Simulation summary

HBr adsorbed on bare θ-TaN(0001), ending in Ta, coverage 1.12 per nm², intact
functional: RPBE
remark: the surface is metastable, as it has a lower form; at best metastable, as a reacted form is lower in r2SCAN+rVV10
shortest bond from adsorbate Br to surface Ta: 2.82 Å